At the r²SCAN-D4//ωB97X-D3(BJ) level, the gas-phase dissociation V(OMe)2 → V(OMe) + OCH3 (remark: not checked against measurements) shows a dissociation energy at 0 K of 4.63 eV.
At the ωB97M-V//ωB97X-D3(BJ) level, the gas-phase dissociation Sn(NEtMe)4 → Sn(NEtMe)3 + NEtMe (remark: not checked against measurements) shows a dissociation energy at 0 K of 2.49 eV.
According to r²SCAN-D4//ωB97X-D3(BJ), the gas-phase dissociation MgH(tBu) → Mg(tBu) + H (remark: not checked against measurements) has a dissociation energy at 0 K of 2.71 eV.
At the ωB97M-V//ωB97X-D3(BJ) level, the gas-phase dissociation V(NEtMe)4 → V(NEtMe)3 + NEtMe (remark: not checked against measurements) shows a dissociation energy at 0 K of 2.77 eV.
According to ωB97M-V//ωB97X-D3(BJ), cleavage of the IrCl–F bond in gas-phase IrFCl (remark: not checked against measurements) has a dissociation energy at 0 K of 4.62 eV.
At the ωB97M-V//ωB97X-D3(BJ) level, the gas-phase dissociation CuCp(OH2) → CuCp + H2O (remark: not checked against measurements) shows a dissociation energy at 0 K of 0.83 eV.
At the r²SCAN-D4//ωB97X-D3(BJ) level, homolytic cleavage of the Zr–Cl bond in gaseous ZrCl (remark: not checked against measurements; a ground state's spin is unsure; an atom's spin-orbit lowering may be too small) shows a dissociation energy at 0 K of 5.09 eV.
According to CCSD(T)//ωB97X-D3(BJ), cleavage of the FeCl–O bond in gas-phase FeOCl (remark: not checked against measurements; some of this molecule's thresholds have a large triples correction; a ground state's spin is unsure) has a dissociation energy at 0 K of 4.80 eV.
According to ωB97M-V//ωB97X-D3(BJ), the gas-phase dissociation NiH → Ni + H (remark: not checked against measurements; the double hybrid and the other functionals disagree) has a dissociation energy at 0 K of 2.97 eV.
According to CCSD(T)//ωB97X-D3(BJ), the gas-phase dissociation BI → B + I (remark: not checked against measurements) has a dissociation energy at 0 K of 3.35 eV.
According to B2GP-PLYP-D3(BJ)//ωB97X-D3(BJ), the gas-phase dissociation GaMe(OEt) → Ga(OEt) + CH3 (remark: not checked against measurements) has a dissociation energy at 0 K of 0.86 eV.
At the CCSD(T)//ωB97X-D3(BJ) level, cleavage of the HfCl$_{2}$–O bond in gas-phase HfOCl$_{2}$ (remark: not checked against measurements; spin-contaminated) shows a dissociation energy at 0 K of 7.24 eV.
According to B2GP-PLYP-D3(BJ)//ωB97X-D3(BJ), the gas-phase dissociation SeHMe → SeH + CH3 (remark: not checked against measurements) has a dissociation energy at 0 K of 2.57 eV.
At the B2GP-PLYP-D3(BJ)//ωB97X-D3(BJ) level, the Rh(PF3)2 + Cl channel of gas-phase RhCl(PF3)2 dissociation (remark: not checked against measurements) shows a dissociation energy at 0 K of 3.70 eV.
According to ωB97M-V//ωB97X-D3(BJ), the gas-phase dissociation Ir(acac)(CO)2 → Ir(CO)2 + acac (acac: acetylacetonato) (remark: not checked against measurements) has a dissociation energy at 0 K of 4.36 eV.
According to r²SCAN-D4//ωB97X-D3(BJ), the gas-phase dissociation AlMe2Et → AlMeEt + CH3 (remark: not checked against measurements) has a dissociation energy at 0 K of 3.24 eV.